| formula | symmetry | system | method | net atomic charge from Bader analysis for one S atom 2.3 Å from the center of the defect [e] | average partial charge from Bader analysis of 2 molybdenum atoms 2.4 Å away from the defect center [e] | average partial charge from Bader analysis of 2 sulfur atoms 2.8 Å away from the defect center [e] | average partial charge from Bader analysis of 2 sulfur atoms 3.3 Å away from the defect center [e] | net atomic charge from Bader analysis for one Mo atom 3.5 Å from the center of the defect [e] | average partial charge from Bader analysis of 2 sulfur atoms 3.5 Å away from the defect center [e] |
|---|---|---|---|---|---|---|---|---|---|
| 2H-MoS2 | P63/mmc | C on S's site next to Ti on Mo's site, 2H polytype, at the measured lattice, charge 0 | DFT (r2SCAN) | -0.45 | 1.33 | -0.73 | -0.65 | 1.27 | -0.72 |